DFT results

HSE06@PBE predicts that the (10-10) surface of hexagonal CdTe (8.1 Å thick film) has an electron affinity of 3.8 eV. In the lab, CdTe (cubic, F-43m) shows an electron affinity of 4.28 eV.
RPBE gives the (001) surface of Al2Co (space group P2/m) (6.3 Å thick film) a work function of 4.1 eV.
AM05 gives In2AlP2Sb (space group Imm2) a theoretical widest gap near the Fermi level of 0.259 eV and a theoretical gap between filled and empty levels of 0.259 eV.
GGA-PBEsol gives the (101) surface of YCo2B2 (space group I4/mmm) (13.3 Å film) a work function of 4.9 eV.
r²SCAN predicts that a vanadium-for-zirconium substitution in ZrS3 (space group P2_1/m) (biaxial ε∥ = +2% on (001), 25% V) has a theoretical widest gap near the Fermi level of 1.127 eV and a theoretical gap between filled and empty levels of 1.127 eV. In the lab, undoped ZrS3 (ZrSe3 type, P21/m) shows an optical gap of 2.2 eV (optical absorption).
PET-OMat-S (machine-learned potential) gives CrCuAsBr (space group R3m) (remark: without LO-TO splitting) a highest zone-center phonon frequency of 277 cm⁻¹.
r²SCAN gives Ni substituting for Co in CoSbS (space group P213) (25% Ni) a lattice constant a of 5.852 Å, a mean distance from the doped site to its 6 nearest neighbours of 2.466 Å and a change in volume per atom of 1.308 %.
GGA-PBE predicts that the (001) surface of Ni2Cu2Al3 (space group C2/m) (11.7 Å film) has a work function of 4.4 eV.
GGA-PBEsol predicts that the (101) surface of ThCr2Si2-type Ru2BaAs2 (3.9 Å thick film) has an electron affinity of 4.2 eV.
r2SCAN+D3(BJ) predicts that Sn2CdBeP4 (space group I-4) has a volume of 22 Å³ per atom.
LDA gives a nanosheet of Janus SnSSe (space group P3m1) (3-layer-thick film) a cleavage energy of 0.2 J/m².
PBE+D3(BJ) predicts that MoWTe4 (space group Pmn2_1) has a lattice constant a of 3.485 Å, a lattice constant b of 6.293 Å, a lattice constant c of 13.41 Å, a density of 8.923 g/cm³, a mean distance to the nearest neighbour of 2.738 Å and a mean distance from Mo to its 8 nearest neighbours of 2.780 Å.
r²SCAN predicts that the (001) surface of Al2Ni (space group Immm) (16.0 Å thick film) has a work function of 4.1 eV.
GGA-PBEsol predicts that Al2MnSc5C2 (space group I4/mmm) (remark: doubtful: the cell and its end members may not have kept one structure) has an energy of mixing from Mn3AlC and Sc3AlC in the Pm-3m structure of 73.26 meV/atom.
LAK gives a neutral As vacancy in Al2SbAs (space group P-4m2) (32-atom cell, from the pure elements) (remark: doubtful: it includes the strain energy of another functional's geometry) a formation energy of 4.7 eV.
PBEsol+D3 predicts that the (001) surface of orthorhombic BaCl2 (4.7 Å thick film) (remark: doubtful: it includes the strain energy of another functional's geometry) has a surface energy of 0.3 J/m².